Computed values

crystal & space group & case & functional & remark & result \\
\hline
trigonal CoNiAl & P3m1 & (10$\bar{1}$0) in-plane biaxial strain of -1.5% & MACE-MPA-0 (machine-learned potential) & - & energy relative to the unstrained cell 4.840 meV/atom; mean in-plane stress, positive in tension -4.403 GPa \\
orthorhombic Na$_{9}$Ga$_{4}$ & Cmcm & (001) in-plane biaxial strain of +1% & DFT (PBEsol) & - & energy relative to the unstrained cell 0.712 meV/atom; mean in-plane stress, positive in tension 0.437 GPa \\
orthorhombic ordered Sc$_{0.75}$Al$_{0.25}$N & Cmmm & (001) in-plane biaxial strain of +0.8% & PET-OMAD-S (machine-learned potential) & - & energy relative to the unstrained cell 1.987 meV/atom; mean in-plane stress, positive in tension 3.752 GPa \\
orthorhombic La$_{3}$Sn$_{4}$ & Cmcm & -1.5% axial strain in the [010] direction & MACE-MPA-0 (machine-learned potential) & - & energy relative to the unstrained cell 1.612 meV/atom; uniaxial stress, positive in tension -1.121 GPa \\
trigonal ordered Sn$_{0.25}$Si$_{0.75}$ & P3m1 & (0001) in-plane biaxial strain of +1.6% & PW91 & - & energy relative to the unstrained cell 6.021 meV/atom; mean in-plane stress, positive in tension 2.371 GPa \\
monoclinic LiSbS$_{2}$ & C2/c & uniaxial [010] strain of +1.6%, laterally clamped & SevenNet-0 (machine-learned potential) & - & energy relative to the unstrained cell 0.587 meV/atom; uniaxial stress, positive in tension 0.513 GPa \\
tetragonal Fe$_{9}$PtPd$_{2}$ & P4/mmm & (001) in-plane biaxial strain of +0.5% & MACE-MPA-0 (machine-learned potential) & - & energy relative to the unstrained cell 0.098 meV/atom; mean in-plane stress, positive in tension 0.218 GPa \\
orthorhombic MnVO$_{4}$ & Cmcm & +1.5% axial strain in the [100] direction & MACE-MPA-0 (machine-learned potential) & doubtful: it relaxed to a cell whose proportions differ from the given one's by over 8% & energy relative to the unstrained cell 1.186 meV/atom; uniaxial stress, positive in tension 2.010 GPa \\
ilmenite LiNbO$_{3}$ & - & (0001) in-plane biaxial strain of -2.25% & DFT (PBEsol) & - & energy relative to the unstrained cell 12.24 meV/atom; mean in-plane stress, positive in tension -7.673 GPa \\
SnS$_{2}$ & - & nanosheet, biaxial in-plane strain ε = +1.5% & PET-OMat-S (machine-learned potential) & - & energy relative to the unstrained cell 4.583 meV/atom; mean in-plane stress, positive in tension 1.191 N/m \\
α-quartz SiO$_{2}$ & - & +3% axial strain in the [1$\bar{1}$00] direction & non-SCC DFTB (tight binding) & - & energy relative to the unstrained cell 2.228 meV/atom; uniaxial stress, positive in tension 2.012 GPa \\
cooperite (PtS) & - & +3% biaxial strain parallel to (100), zero out-of-plane strain & MACE-MPA-0 (machine-learned potential) & - & energy relative to the unstrained cell 33.24 meV/atom; mean in-plane stress, positive in tension 8.680 GPa \\
ZrTiO4 & I41/amd & +1% biaxial strain in the (100) plane & MACE-MPA-0+D3(BJ) (machine-learned potential) & - & energy relative to the unstrained cell 3.026 meV/atom; mean in-plane stress, positive in tension 3.759 GPa \\
orthorhombic ordered Ga$_{0.6}$Al$_{0.4}$As$_{0.2}$Sb$_{0.8}$ & Imm2 & +2.25% shear, axes [100] and [001] & PET-OMat-S (machine-learned potential) & - & energy relative to the unstrained cell 1.722 meV/atom; shear stress 0.852 GPa \\
Ga6NP5 & C222 & +2.4% biaxial strain in the (001) plane, other dimensions held & GFN1-xTB (tight binding) & - & energy relative to the unstrained cell 11.30 meV/atom; mean in-plane stress, positive in tension 3.434 GPa \\
rhombohedral Ni$_{3}$Tl$_{2}$S$_{2}$ & R$\bar{3}$m & (10$\bar{1}$0) in-plane biaxial strain of -1.5% & PET-OMAD-S (machine-learned potential) & - & energy relative to the unstrained cell 2.569 meV/atom; mean in-plane stress, positive in tension -1.705 GPa \\
Mn3SnC & Pm-3m & -1.2% biaxial strain in the (111) plane & MACE-MPA-0 (machine-learned potential) & - & energy relative to the unstrained cell 2.242 meV/atom; mean in-plane stress, positive in tension -2.473 GPa \\
monoclinic ordered Si$_{0.5}$Ge$_{0.5}$ & Cc & -3% biaxial strain parallel to (010), zero out-of-plane strain & Tersoff (force field) & - & energy relative to the unstrained cell 27.50 meV/atom; mean in-plane stress, positive in tension -7.344 GPa \\
Pd6Ge2Si & P-62m & +2.4% biaxial strain in the (0001) plane & PET-MAD-S 1.6 (machine-learned potential) & - & energy relative to the unstrained cell 3.827 meV/atom; mean in-plane stress, positive in tension 1.561 GPa \\
K4NaAgCl6 & Cmmm & +1.12% shear strain between [010] and [001] & MACE-MPA-0+D3(BJ) (machine-learned potential) & - & energy relative to the unstrained cell 0.069 meV/atom; shear stress 0.071 GPa \\
tetragonal ordered In$_{0.4}$Ga$_{0.6}$As & I$\bar{4}$m2 & +2.25% axial strain in the [110] direction & DFT-LDA & - & energy relative to the unstrained cell 2.554 meV/atom; uniaxial stress, positive in tension 1.546 GPa \\
Sb2Se2Te & - & sheet, +2.25% biaxial strain in its plane & r2SCAN meta-GGA & doubtful: it includes the strain energy of another functional's geometry & energy relative to the unstrained cell 0.099 meV/atom \\
LiGaCl4 & C2/m & -1.5% uniaxial strain along [010] & PET-OMat-S+D3(BJ) (machine-learned potential) & - & energy relative to the unstrained cell 0.936 meV/atom; uniaxial stress, positive in tension -0.980 GPa \\
SnSb$_{2}$Se$_{2}$Te$_{2}$ & - & nanosheet, uniaxial strain ε$_{xx}$ = +0.8%, x ∥ shortest lattice vector & DFT (PBE) & - & energy relative to the unstrained cell 0.253 meV/atom; uniaxial stress, positive in tension 0.616 N/m \\
In2SeS & - & sheet, +1.2% biaxial strain in its plane & r2SCAN meta-GGA & - & energy relative to the unstrained cell 2.274 meV/atom; mean in-plane stress, positive in tension 0.913 N/m \\
cubic MgPb$_{2}$TeO$_{6}$ & Fm$\bar{3}$m & +1% biaxial strain parallel to (001), zero out-of-plane strain & DFT (PBE) & - & energy relative to the unstrained cell 1.920 meV/atom; mean in-plane stress, positive in tension 2.648 GPa \\
NiAs-type MoN & - & uniaxial [1$\bar{1}$00] strain of +2%, laterally clamped & PET-OMAD-S (machine-learned potential) & - & energy relative to the unstrained cell 5.953 meV/atom; uniaxial stress, positive in tension 9.625 GPa \\
wurtzite BeO & P63mc & +1% biaxial strain in the (0001) plane & DFT (PBE) & - & energy relative to the unstrained cell 3.938 meV/atom; mean in-plane stress, positive in tension 6.841 GPa \\
orthorhombic Hf$_{3}$Nb$_{4}$ & Fmm2 & uniaxial [010] strain of -1.5%, laterally clamped & PET-OMat-S (machine-learned potential) & - & energy relative to the unstrained cell 2.179 meV/atom; uniaxial stress, positive in tension -2.365 GPa \\
trigonal ordered Hg$_{0.25}$Zn$_{0.75}$Te & P3m1 & (11$\bar{2}$0) in-plane biaxial strain of +3% & DFT (PBEsol) & - & energy relative to the unstrained cell 13.10 meV/atom; mean in-plane stress, positive in tension 2.478 GPa \\
monoclinic ordered Hf$_{0.5}$Zr$_{0.25}$Ti$_{0.25}$O$_{2}$ & Pm & (001) in-plane biaxial strain of +1.5% & DFT (PBEsol) & - & energy relative to the unstrained cell 2.514 meV/atom; mean in-plane stress, positive in tension 2.609 GPa \\
orthorhombic YIn$_{2}$N$_{3}$ & Immm & (001) in-plane biaxial strain of -0.8% & PET-OMat-S (machine-learned potential) & - & energy relative to the unstrained cell 1.986 meV/atom; mean in-plane stress, positive in tension -2.935 GPa \\